compound	system	functional	remark	enthalpy at 298 K relative to the separated reactants [kJ/mol]
reactant complex of the gas-phase oxidative addition Ru(tmm)(CO)2 + Si2H6 → Ru(SiH3)2(tmm)(CO)2	singlet; tmm: trimethylenemethane	PW6B95-D3(BJ)//ωB97X-D3(BJ)	not checked against measurements	-109.7
reactant complex of the gas-phase reaction HfCp2Cl2 + C6H5OH → Hf(OC6H5)CpCl2 + CpH	singlet; second reactant: a molecular model of a phenolic hydroxyl; surface modeled: an oxidised carbon mask, or a resist	PW6B95-D3(BJ)//ωB97X-D3(BJ)	not checked against measurements	-36.3
gas-phase AlH(CH₃)₂···SiH₂I₂ adduct formed prior to ligand exchange to Al(CH₃)₂I and SiH₃I	multiplicity = 1	ωB97M-V//ωB97X-D3(BJ)	not checked against measurements	-30.3
the product complex of the gas-phase abstraction AlH(CH3)2 + NH2 → Al(CH3)2 + NH3	doublet	ωB97M-V//ωB97X-D3(BJ)	not checked against measurements	-165.2
reactant complex of the gas-phase protolysis Rh(Me-amd)(CO)2 + HI → RhI(CO)2 + HMe-amd	singlet; HMe-amd: N,N'-dimethylacetamidine, Me-amd: N,N'-dimethylacetamidinate	r2SCAN-D4//ωB97X-D3(BJ)	not checked against measurements	-51.5
product complex of the gas-phase ligand exchange Co(acac)2 + AlH3 → CoH(acac) + AlH2(acac)	quartet; acac: acetylacetonate	r2SCAN-D4//ωB97X-D3(BJ)	not checked against measurements	-164.3
product complex of the gas-phase protolysis Rh(C2H4)2Cp + HI → Rh(C2H4)2I + CpH	multiplicity = 1	PW6B95-D3(BJ)//ωB97X-D3(BJ)	not checked against measurements	-30.9
gas-phase TaI₅···AlH₃ adduct formed prior to ligand exchange to TaHI₄ and AlH₂I	multiplicity = 1	PW6B95-D3(BJ)//ωB97X-D3(BJ)	not checked against measurements	-46.4